CCHCHCCHC on the silicon-terminated (021) surface of C49-phase TiSi₂ (lattice parameters a < c < b) was studied in rev-vdW-DF2, where its net charge of the adsorbed species by Bader analysis equals -3.70 e, its ΔΦ upon adsorption (1 adsorbate per 1.36 nm²) equals -0.35 eV and its highest-frequency harmonic mode of the adsorbate equals 3060 cm^-1.

α-quartz SiO₂(0001) (9.7 geminal silanols per nm²) with adsorbed SiCl₄ (0.70 intact molecules per nm²) was studied in r2SCAN+rVV10, where its net charge of the adsorbed species by Bader partitioning equals 0.01 e and its adsorption-induced change in vacuum level, ΔE_vac equals -0.04 eV.

benzotriazole adsorbed on bare anatase TiO2(101) (coverage 0.86 per nm², intact) was studied in r2SCAN+rVV10, where its net charge of the adsorbed species by Bader partitioning equals 0.05 e and its adsorption-induced change in vacuum level, ΔE_vac equals -0.84 eV.

Within rev-vdW-DF2, SiHI₂/NiSi(010) (Ni/Si-terminated, axis convention b < a < c) (remark: a bond is so stretched that an adsorbate may be little more than its pieces; some starts fell apart, so it may be short-lived) is found to have a net charge of the adsorbed species by Bader analysis of -0.04 e, a ΔΦ upon adsorption (1 adsorbate per 1.16 nm²) of -0.30 eV and a highest-frequency harmonic mode of the adsorbate of 2094 cm^-1.

Within r2SCAN+rVV10, AlMe2(OiPr) adsorbed on Si(100)-(2×1), with one Cl on each dimer atom (coverage 0.85 per nm², intact) (remark: at best metastable, as a reacted form is lower in r2SCAN+rVV10) is found to have a net charge of the adsorbed species by Bader partitioning of 0.01 e and an adsorption-induced change in vacuum level, ΔE_vac of 0.11 eV.

Within r2SCAN+rVV10, phenol adsorbed on Ir(111), with a quarter layer of O in fcc hollows (2×2) (coverage 0.98 per nm², intact) (remark: a bond of the surface opens) is found to have a net charge of the adsorbed species by Bader partitioning of 0.58 e and a Φ(with adsorbate) − Φ(without adsorbate) of -0.72 eV.

Within rev-vdW-DF2, CH₂C(C)C(C)CH₂O(ads) on O-precovered Ru(0001) with an O areal density of 11.8 × 10^14 cm⁻² (surface cell area 1.02 nm²) is found to have a net charge of the adsorbed species by Bader analysis of -0.94 e, a change in surface work function after adsorption of -1.30 eV and a highest-frequency harmonic mode of the adsorbate of 3156 cm^-1.

O₃ on the hydroxylated (0001) surface of hexagonal La₂O₃ carrying 10.0 OH groups per nm² (0.83 intact molecules per nm²) was studied in r2SCAN+rVV10 (remark: one of several forms of this termination; the surface is metastable, as it has a lower form), where its net charge of the adsorbed species by Bader partitioning equals -0.88 e, its adsorption-induced change in vacuum level, ΔE_vac equals 0.64 eV and its magnitude of the net Hirshfeld spin moment on the adsorbate equals 0.96 μ_B.

Within r2SCAN+rVV10, Hf(OiPr)4 adsorbed on hydroxylated monoclinic HfO2(-111), with 2.3 terminal OH and 2.3 bridging OH per nm² (coverage 0.57 per nm², intact) is found to have a net charge of the adsorbed species by Bader partitioning of 0.04 e and an adsorption-induced change in vacuum level, ΔE_vac of -0.50 eV.

the SiH₂N(C(CH₃)(NCH(CH₃)₂))(CH(CH₃)₂) adsorbate on the Co/Si-terminated CoSi₂(110) slab was studied in rev-vdW-DF2, where its net charge of the adsorbed species by Bader analysis equals -0.17 e, its ΔΦ upon adsorption (1 adsorbate per 1.62 nm²) equals -1.18 eV and its highest-frequency harmonic mode of the adsorbate equals 3082 cm^-1.

SiHN(CH₃)₂ on Si-terminated NiSi₂(111) was studied in rev-vdW-DF2, where its net charge of the adsorbed species by Bader analysis equals -0.10 e, its ΔΦ upon adsorption (1 adsorbate per 1.15 nm²) equals -0.87 eV and its highest-frequency harmonic mode of the adsorbate equals 3018 cm^-1.

Ta(C₂H₅)Cl₄ on Al-terminated Al₃Ta(110) was studied in rev-vdW-DF2, where its net charge of the adsorbed species by Bader analysis equals -1.77 e, its ΔΦ upon adsorption (1 adsorbate per 1.4 nm²) equals 0.47 eV and its highest-frequency harmonic mode of the adsorbate equals 2997 cm^-1.

Within rev-vdW-DF2, HCO on Si-terminated TaSi₂(101̄2) is found to have a net charge of the adsorbed species by Bader analysis of -1.85 e, a ΔΦ upon adsorption (1 adsorbate per 1.53 nm²) of -0.08 eV and a highest-frequency harmonic mode of the adsorbate of 2995 cm^-1.

Within r2SCAN+rVV10, Zr(OiPr)4 adsorbed on bare Cu(111) (0.67 intact molecules per nm²) is found to have a net charge of the adsorbed species by Bader partitioning of -0.06 e and a Φ(with adsorbate) − Φ(without adsorbate) of -1.32 eV.

Within rev-vdW-DF2, CH3O adsorbed on Si-terminated MnP-type RhSi(011) (axes b < a < c) is found to have a net charge of the adsorbed species by Bader analysis of -0.80 e, a ΔΦ upon adsorption (1 adsorbate per 1.58 nm²) of -0.06 eV and a highest-frequency harmonic mode of the adsorbate of 3018 cm^-1.

AlMe2(OiPr) adsorbed on hydroxylated monoclinic ZrO2(-111), with 4.5 bridging OH per nm² (0.75 intact molecules per nm²) was studied in r2SCAN+rVV10 (remark: a bond of the surface opens), where its net charge of the adsorbed species by Bader partitioning equals 0.09 e and its adsorption-induced change in vacuum level, ΔE_vac equals 0.19 eV.

Within r2SCAN+rVV10, AsH₃/h-BN (freestanding monolayer) (0.74 intact molecules per nm²) is found to have a net charge of the adsorbed species by Bader partitioning of 0.00 e and an adsorption-induced change in vacuum level, ΔE_vac of 0.01 eV.

Within r2SCAN+rVV10, N₂O on the hydroxylated (111) surface of cubic bixbyite In₂O₃, 3.4 bridging OH nm⁻² (0.56 intact molecules per nm²) is found to have a net charge of the adsorbed species by Bader partitioning of -0.02 e and an adsorption-induced change in vacuum level, ΔE_vac of 0.00 eV.

CF3CO adsorbed on Rh(211) was studied in rev-vdW-DF2, where its net charge of the adsorbed species by Bader analysis equals -0.58 e, its ΔΦ upon adsorption (1 adsorbate per 1.07 nm²) equals 0.42 eV and its highest-frequency harmonic mode of the adsorbate equals 1191 cm^-1.

N₂O adsorbed at the bare (0001) face of α-Al₂O₃ (0.73 intact molecules per nm²) was studied in r2SCAN+rVV10, where its net charge of the adsorbed species by Bader partitioning equals -0.01 e and its adsorption-induced change in vacuum level, ΔE_vac equals -0.36 eV.

Within rev-vdW-DF2, SiH(ads) on O-precovered Mo(110) with an O areal density of 10.7 × 10^14 cm⁻² (surface cell area 1.12 nm²) (remark: the layer has a lower arrangement that the search missed) is found to have a net charge of the adsorbed species by Bader analysis of -0.11 e, a change in surface work function after adsorption of 0.06 eV and a highest-frequency harmonic mode of the adsorbate of 2120 cm^-1.

COH* on Si-terminated PtSi(011) (setting with b < a < c) was studied in rev-vdW-DF2 (remark: the surface itself rearranges), where its net charge of the adsorbed species by Bader analysis equals -1.14 e, its ΔΦ upon adsorption (1 adsorbate per 1.58 nm²) equals -0.25 eV and its highest-frequency harmonic mode of the adsorbate equals 3521 cm^-1.

Within r2SCAN+rVV10, atomic F adsorbed on fluorinated wurtzite ZnO(10-10), with 11.9 F per nm² (surface concentration 0.75E14 cm-2) (remark: the gap nearly closes, so it's sensitive to the cell and method; the surface is metastable, as it has a lower form; a bond of the surface opens) is found to have a net charge of the adsorbed species by Bader partitioning of -0.81 e, an adsorption-induced change in vacuum level, ΔE_vac of -0.14 eV and a magnitude of the net Hirshfeld spin moment on the adsorbate of 0.00 μ_B.

Cl(ads) on bare Al(111), atomic adsorption (surface concentration 0.91E14 cm-2) was studied in r2SCAN+rVV10 (remark: some Bader basins are ill defined), where its net charge of the adsorbed species by Bader partitioning equals -0.85 e.

CH₂C(CH)CH₂* on Al-terminated θ-CuAl₂(001) was studied in rev-vdW-DF2 (remark: the surface itself rearranges), where its net charge of the adsorbed species by Bader analysis equals -2.21 e, its ΔΦ upon adsorption (1 adsorbate per 1.46 nm²) equals -0.14 eV and its highest-frequency harmonic mode of the adsorbate equals 3064 cm^-1.

Within r2SCAN+rVV10, MoF6 adsorbed on bare β-Ga2O3(010) (coverage 0.73 per nm², intact) (remark: partly dissociated, with a bond stretched by over 18%; the surface is metastable, as it has a lower form; at best metastable, as a reacted form is lower in r2SCAN+rVV10; a bond of the surface opens) is found to have a net charge of the adsorbed species by Bader partitioning of -0.64 e and an adsorption-induced change in vacuum level, ΔE_vac of 0.70 eV.

adsorbed SiCl₂SiCl₃ on tetragonal MoSi₂(112) (Si termination, 9.7 O/nm² preadsorbed) (surface cell area 1.24 nm²) was studied in rev-vdW-DF2 (remark: the surface itself rearranges; the layer rearranges into a lower form than its reference; the layer has a lower arrangement that the search missed; the search may have missed a lower arrangement of the layer; may include a further rebuilding of the surface), where its net charge of the adsorbed species by Bader analysis equals -0.13 e, its change in surface work function after adsorption equals 0.10 eV and its highest-frequency harmonic mode of the adsorbate equals 576 cm^-1.

Within rev-vdW-DF2, SiF₂I on Si-terminated Mo₃Si(110) is found to have a net charge of the adsorbed species by Bader analysis of -0.34 e, a ΔΦ upon adsorption (1 adsorbate per 1.35 nm²) of 0.47 eV and a highest-frequency harmonic mode of the adsorbate of 831 cm^-1.

Within r2SCAN+rVV10, HfCl4 adsorbed on bare GaAs(110) (coverage 0.74 per nm², intact) is found to have a net charge of the adsorbed species by Bader partitioning of -0.13 e and an adsorption-induced change in vacuum level, ΔE_vac of 0.50 eV.

CH3C(CH)NC(CH3)N adsorbed on Al/Ni-terminated NiAl(110) was studied in rev-vdW-DF2, where its net charge of the adsorbed species by Bader analysis equals -2.03 e, its ΔΦ upon adsorption (1 adsorbate per 0.94 nm²) equals -1.03 eV and its highest-frequency harmonic mode of the adsorbate equals 3046 cm^-1.

Within r2SCAN+rVV10, ZnEt2 adsorbed on bare bixbyite Y2O3(111) (coverage 0.52 per nm², intact) is found to have a net charge of the adsorbed species by Bader partitioning of -0.14 e and an adsorption-induced change in vacuum level, ΔE_vac of -0.08 eV.

adsorbed WHO₂Cl on W(110) was studied in rev-vdW-DF2 (remark: some starts fell apart, so it may be short-lived), where its net charge of the adsorbed species by Bader analysis equals -1.62 e, its ΔΦ upon adsorption (1 adsorbate per 1.14 nm²) equals 0.06 eV and its highest-frequency harmonic mode of the adsorbate equals 1353 cm^-1.